{"compound": "antipolar o-Hf0.5Zr0.5O2 (Pbca) containing 6.25% Al and 3.12% Ce on a cation basis plus compensating V_O on 1.56% of the O sublattice", "system": "fully relaxed, single Zr15Hf14Al2CeO63 SQS", "method": "r2SCAN", "remark": "not checked against measurements", "shortest pseudocubic lattice parameter [angstrom]": 5.027, "middle pseudocubic lattice parameter [angstrom]": 5.067, "longest pseudocubic lattice constant [angstrom]": 5.228}
{"compound": "non-crystalline In–Ga–Zn oxide with [In]:[Ga]:[Zn] = 3:1:2", "system": "O atom (bonded to 3 In at 2.12 to 2.23 Å), undefected host, quenched structure no. 7", "method": "r2SCAN with semicore states", "remark": "such values missed their lab check; a learned potential made the glass", "¹⁷O QCC (C_Q) [MHz]": 2.16}
{"compound": "gas-phase electron-impact dissociative ionization e + AlH(OH2) → AlH⁺ + H2O + 2e", "method": "PBE0-D3(BJ)//ωB97X-D3(BJ)", "remark": "not checked against measurements; a structure keeps a stray imaginary mode", "0 K thermochemical limit for the reaction [eV]": 8.53}
{"compound": "InF3 surface with (01-12) orientation", "system": "reaction In(NMe2)2* + F* + Ga(NMe2)3(g) → In(NMe2)3* + GaF(NMe2)2(g) at a top In atom (originally bonded to 6 F), 1.17 nm^2 surface supercell", "method": "rev-vdW-DF2//r2SCAN+rVV10", "remark": "not checked against measurements; a state may be metastable", "ligand-uptake reaction energy [eV]": -0.09}
{"compound": "H2O* → OH* + H* on Si-terminated CoSi2(111) with 16.1 Si/nm² preadsorbed", "system": "cell cross-section 1.12 nm^2", "method": "optB88-vdW//rev-vdW-DF2", "remark": "the same calculation in rev-vdW-DF2 missed its lab check on clean surfaces' barriers", "activation barrier relative to the adsorbed reactant [eV]": 0.30, "reverse activation barrier from the separately adsorbed products [eV]": 1.64, "transition-state energy referenced to the vapor-phase reactant [eV]": 0.11}
{"compound": "amorphous In-Ga-Zn oxide (In:Ga:Zn = 1:1:4)", "system": "O atom (bonded to 1 Ga and 3 Zn; 3.14 Å from the defect) at an O vacancy (charge 0; the missing O was bonded to 1 Ga and 3 Zn; nearest metals Zn at 1.5 Å, Ga at 1.6 Å, Zn at 2.2 Å, Zn at 2.6 Å and Zn at 2.8 Å)", "method": "r2SCAN", "remark": "such values missed their lab check; a learned potential made the glass; includes a lasting rearrangement of the glass", "¹⁷O QCC (C_Q) [MHz]": 3.03, "quadrupolar asymmetry parameter η_Q": 0.63}
{"compound": "HfZrO4", "space_group": "Pc", "system": "Si on Hf's site next to interstitial H, polar orthorhombic phase, Hf and Zr in alternate (001) planes, charge -1, atom: O with 1 Si at 1.66 Å and 2 Zr at 2.10 to 2.28 Å, 1.7 Å from the defect", "method": "PBEsol ΔSCF on r2SCAN geometries", "remark": "such values missed their lab check", "O 1s core-level shift relative to the same site in the perfect crystal [eV]": 0.90, "O 1s binding energy minus its site-averaged value in the defect-free lattice [eV]": 0.68}
{"compound": "bare Ru(0001)", "system": "surface Ru atom (bonded to 9 Ru, and to Cl and Mo of the adsorbate; 0.1 Å above the adsorbate-free surface's top heavy atom) beside the adsorbed product of the step MoO2Cl2 → MoOCl2* + O*, coverage 0.99 per nm²", "method": "r2SCAN ΔSCF on r2SCAN+rVV10 geometries", "remark": "its lab check passed, but had no case like this; the product may have lower forms", "Ru 3d5/2 core-level binding energy relative to E_F (calibrated against one experimental peak) [eV]": 279.82, "binding energy offset of the ruthenium 3d5/2 photoemission peak from the substrate's own peak [eV]": -0.18, "initial-state component of the Ru 3d5/2 binding energy shift with respect to the substrate line [eV]": -0.16, "final-state relaxation term in BE(Ru 3d5/2) − BE(substrate Ru 3d5/2) [eV]": -0.02}
{"compound": "antipolar orthorhombic (Pbca) Hf0.5Zr0.5O2 with Ca on 3.12% of the cation sites and compensating vacancies on 1.56% of the O sites", "system": "clamped to the polar phase's (001) plane at 0% biaxial strain, in its own lowest orientation, one quasi-random Zr16Hf15CaO63 cell", "method": "PBEsol", "remark": "not checked against measurements", "ΔE relative to the polar Pca2_1 film [meV per formula unit]": -10.7}
{"compound": "V_Zn–2H near the a-Al2O3/a-InGaZn4O7 interface", "system": "depth in a-InGaZn4O7 = 2.4 Å, relative to interface 1", "method": "r2SCAN", "remark": "one site in one model; this method missed its lab check", "d(O-H), q = 0 [angstrom]": 0.976, "ω_e of the O-H stretch, charge state 0 [cm⁻¹]": 3498, "anharmonic ν̃(O–H) stretch, charge state 0 [cm⁻¹]": 3250, "harmonic vibrational frequency of the O-D stretch, charge 0 [cm⁻¹]": 2547, "anharmonically corrected O-D stretch wavenumber for charge state 0 [cm⁻¹]": 2416}
{"compound": "Zn4SeS3", "space_group": "P-43m", "system": "Sb on Se's site, an ordered alloy", "method": "DD-RSH-CAM", "remark": "a further charge may be stable; this method missed its lab check", "most positive thermodynamically stable charge state [e]": 5, "lower limit of the stable charge states [e]": -1}
{"compound": "borophosphosilicate glass with three B and two P to 14 Si (modelled as Si28B6P4O75)", "system": "one triplet O2 molecule, at one cell's lowest site, centred 3.11 Å from the nearest atom of the undisturbed glass, closest contact O to O 3.05 Å, at rest", "method": "r2SCAN+rVV10", "remark": "the glass is a bond-switching model; the search can miss sites where the gas takes an electron or reacts", "rigid-host harmonic ω_max of the guest [cm⁻¹]": 1630, "rigid-host harmonic frequency ω of guest mode 2 (in descending order of frequency) [cm⁻¹]": 100, "3rd highest harmonic vibrational wavenumber of the guest in the rigid glass [cm⁻¹]": 90, "4th highest harmonic normal-mode frequency of the gas species with the glass network fixed [cm⁻¹]": 50, "5th highest harmonic normal-mode frequency of the gas species with the glass network fixed [cm⁻¹]": 30}
{"compound": "trigonal FOY", "system": "Ru atom occupying an Y lattice site (RuY)", "method": "HSE06", "remark": "less sure for a partly filled d or f shell; the host's gap may be too narrow", "(0/-) CTL above the VBM [eV]": 3.49, "(0/-) CTL below the CBM [eV]": 3.14, "(-/2-) CTL above the VBM [eV]": 4.53, "(-/2-) CTL below the CBM [eV]": 2.10, "(2-/3-) CTL above the VBM [eV]": 5.44, "(2-/3-) CTL below the CBM [eV]": 1.19}
{"compound": "non-crystalline In–Ga–Zn oxide with [In]:[Ga]:[Zn] = 2:1:2", "system": "O atom (neighbours Zn at 1.91 Å (which has 4 O), Zn at 1.99 Å (3 O), In at 2.10 Å (6 O), Zn at 2.13 Å (5 O); 2.97 Å from the defect) at interstitial H (charge -1; as H on metal; nearest metals Zn at 1.6 Å, Zn at 1.7 Å, Ga at 2.8 Å, Zn at 3.3 Å and Ga at 3.3 Å)", "method": "HSE06 ΔSCF on r2SCAN geometries", "remark": "not checked against measurements; a learned potential made the glass; usually not the lowest form at this charge; without the cell's charged background, about 0.2 eV higher per unit of positive charge", "oxygen 1s core-level binding energy minus its mean value in the film without defects [eV]": 0.09}
{"compound": "W(110) (clean surface)", "system": "reaction MoF6 → MoF5* + F* at a full inhibitor layer of bis(dimethylamino)dimethylsilane (bound by SiMe2(NMe2)2 → SiC4H12N* + C2H6N*; 1.3 per nm²), simulation cell cross-section 1.48 nm²", "method": "rev-vdW-DF2//r2SCAN+rVV10", "remark": "not checked against measurements; an unconfirmed saddle; other bonds change too; the inhibitors move aside, over an unknown barrier", "apparent activation energy relative to the separated reactants [eV]": -2.15, "ΔE‡ (from the adsorbed state) [eV]": 0.03, "transition-state destabilization by the inhibitor (positive if raised), inhibited minus uninhibited surface at their respective best sites [eV]": 0.46}
{"compound": "AlNi", "space_group": "#221", "system": "B interstitial (B_i), in equilibrium with B2H6 and H2 at 1 bar each, compound phases excluded", "method": "r2SCAN+rVV10 on rescaled r2SCAN geometries", "remark": "not checked against measurements", "log₁₀ c_eq (dissolved B atoms per host atom, T = 100 °C)": -32.8, "log₁₀ c_eq (dissolved B atoms per host atom, T = 400 °C)": -15.8, "log₁₀ c_eq (dissolved B atoms per host atom, T = 800 °C)": -7.9}